Computed values

According to ωB97M-V//ωB97X-D3(BJ), gaseous SiCpCl (name: chloro(cyclopentadienyl)silicon) has a multiplicity of the most stable spin state of 1.

At the ωB97M-V//ωB97X-D3(BJ) level, gaseous IrOBr4⁻ (anion of: tetrabromooxoiridium) shows a multiplicity of the most stable spin state of 3.

According to ωB97M-V//ωB97X-D3(BJ), gaseous IrS2 (name: iridium disulfide) (remark: spin-contaminated) has a multiplicity of the most stable spin state of 2.

At the ωB97M-V//PBE0-D3(BJ) level, gaseous Mo(PF3)3 shows a multiplicity (2S + 1) of the ground state of 1.

According to ωB97M-V//ωB97X-D3(BJ), gaseous Ti(OMe)2⁻ (anion of: dimethoxotitanium) has a multiplicity of the most stable spin state of 2.

According to ωB97M-V//PBE0-D3(BJ), gaseous CoO has a multiplicity of the electronic ground state of 4.

According to ωB97M-V//ωB97X-D3(BJ), gaseous IrS⁻ (anion of: iridium monosulfide) has a multiplicity of the most stable spin state of 3.

At the ωB97M-V//ωB97X-D3(BJ) level, gaseous LaF2⁻ (anion of: lanthanum difluoride) (remark: the ion may have a lower form) shows a multiplicity of the most stable spin state of 1.

At the ωB97M-V//ωB97X-D3(BJ) level, gaseous W(O)Me2⁻ (anion of: dimethyloxotungsten) shows a multiplicity of the most stable spin state of 2.

At the ωB97M-V//ωB97X-D3(BJ) level, gaseous TaHF3⁻ (anion of: trifluorohydridotantalum) shows a multiplicity of the most stable spin state of 1.

At the ωB97M-V//ωB97X-D3(BJ) level, gaseous NO3⁺ (in loosely held pieces, cation of: the neutral radical of the nitrato ligand) shows a multiplicity of the most stable spin state of 3.

At the ωB97M-V//ωB97X-D3(BJ) level, gaseous MoI3⁺ (cation of: molybdenum triiodide) shows a multiplicity of the most stable spin state of 3.

According to ωB97M-V//ωB97X-D3(BJ), gaseous AlMe(nBu)⁻ (anion of: butyl(methyl)aluminium) has a multiplicity of the most stable spin state of 1.

According to ωB97M-V//ωB97X-D3(BJ), gaseous GaH2⁻ (anion of: gallium dihydride) has a multiplicity of the most stable spin state of 1.

At the ωB97M-V//ωB97X-D3(BJ) level, gaseous Zr(NEt2)2 (name: bis(diethylamido)zirconium) (remark: a ground state's spin is unsure; spin-contaminated) shows a multiplicity of the most stable spin state of 1.

According to ωB97M-V//ωB97X-D3(BJ), gaseous Mo(OHCH2O)(OH)F2 has a lowest-energy spin multiplicity of 3.